Calculated properties

Compound  Symmetry  lab value  Functional  ΔE_f [eV per atom]
eta-Co6Mo6C  -  -  DFT (r2SCAN)  0.00
trigonal Mn2CdK3F9  P-3m1  -  r2SCAN+U  -2.92
monoclinic C12H19O4P  P2_1  -  r2SCAN+rVV10  -0.42
Y2CuSb  Amm2  -  DFT (r2SCAN)  -0.77
triclinic PdCuAg2Cl6  P1  -  r2SCAN+U+rVV10  -0.62
tetragonal SnZn2Pd4Ti  P4/mmm  -  DFT (r2SCAN)  -0.51
Cs2Rb4Be2O5  C2/m  -  DFT (r2SCAN)  -1.76
trigonal AlCa3Li2  P-3m1  -  DFT (r2SCAN)  -0.10
orthorhombic AlRhPt2  Fmmm  -  DFT (r2SCAN)  -0.68
tetragonal In5Zr4Sc  P4/mmm  -  DFT (r2SCAN)  -0.46
Tl2HgNpCl8  P2/m  -  r2SCAN+U  -1.47
Ce2PuO6  P-3m1  -  DFT (r2SCAN)  -3.67
rhombohedral BiYO3  R-3  -  DFT (r2SCAN)  -2.52
rhombohedral Pu3AgRb2O12  R-3m  -  DFT (r2SCAN)  -2.17
SiO2  Cmcm  SiO2 (tridymite): formation enthalpy -217.1 kcal/mol  DFT (r2SCAN)  -3.00
monoclinic UTlSe3  C2/m  -  r2SCAN+rVV10  -0.98
monoclinic Ti2Se  C2/m  -  DFT (r2SCAN)  -0.90
triclinic C20H20F6O4PS12  P-1  -  r2SCAN+rVV10  -0.38
La2Np2O7  Fd-3m  -  DFT (r2SCAN)  -3.66
rhombohedral RhPbBa3O6  R-3c  -  DFT (r2SCAN)  -2.14
Ca3Ag2Sn3  Cmcm  -  DFT (r2SCAN)  -0.58
tetragonal In4AuRh5  P4/mmm  -  DFT (r2SCAN)  -0.39
trigonal CdLi2K3F9  P-3m1  -  DFT (r2SCAN)  -2.52
SrGe5Br12  C2/m  -  r2SCAN+rVV10  -0.84